First-principles data

AuAg12Sn3 (Amm2), neutral V_Ag (site 6 of 7), 32-atom cell | HSE06 | DOS near EF (about ±0.4 eV) 0.257 states/eV per atom
ordered BiI0.5Br2.5 (P1) | PBEsol+D3 (remark: doubtful: it includes the strain energy of another functional's geometry) | mixing energy relative to BiBr3 and BiI3 in the R-3 structure 3.202 meV atom⁻¹